Simulation summary

| compound | case | theory | remark | energy of the initial state relative to the neutral dangling bond alone, H2 in the gas and an electron at the conduction edge of In0.5Ga0.5As [eV] | energy of the transition state relative to the neutral dangling bond alone, H2 in the gas and an electron at the conduction edge of In0.5Ga0.5As [eV] | energy of the final state relative to the neutral dangling bond alone, H2 in the gas and an electron at the conduction edge of In0.5Ga0.5As [eV] |
|---|---|---|---|---|---|---|
| a Ga dangling bond (backed by three As) near the interface of Al2O3 on In0.5Ga0.5As(110) | 1.2 Å into the In0.5Ga0.5As from interface 1, the upper (110) face of In0.5Ga0.5As against Al2O3, total charge -1, reaction: Ga-H + H in a bond of the channel → bare Ga + H2 | r2SCAN meta-GGA | one path at one site in one model; the bonds that change differ from those named; not checked against measurements | 0.70 | 1.53 | 0.63 |